First-principles data

## wurtzite GaN (10-10), d_slab = 8.4 Å
PBE results
ionization potential (IP): 5.7 eV
measured: GaN (P63mc): ionisation energy 7.5 eV (p-type; sum of electron affinity and band gap)

## MnCoTe (F-43m)
PBEsol results
N(E) within ~0.4 eV of EF: 0.422 states/eV per atom
spin polarization near EF: 95.28 %
largest local magnetic moment (spin contribution): 3.433 μ_B

## D022 CrNi3 (100), d_slab = 3.5 Å
revPBE results
remark: not the ground state
N(E) within ~0.2 eV of EF: 1.376 states/eV per atom
spin polarization near EF: 51.57 %
largest local magnetic moment (spin contribution): 3.047 μ_B

## As3 Sn4 (10-11) (R-3m, no. 166), d_slab = 7.0 Å
PBEsol results
N(E) within ~0.2 eV of EF: 0.305 states/eV per atom